{"formula": "W₈AlC₃", "sg": "P422, no. 89", "xc": "MS2", "remark": "doubtful: it includes the strain energy of another functional's geometry", "ΔE_mix vs. I4/mcm W₂Al and I4/mcm W₂C [meV/atom]": 71.64}
{"formula": "W₄AlC", "sg": "I422, no. 97", "xc": "MS2", "remark": "doubtful: it includes the strain energy of another functional's geometry", "ΔE_mix vs. I4/mcm W₂Al and I4/mcm W₂C [meV/atom]": 176.1}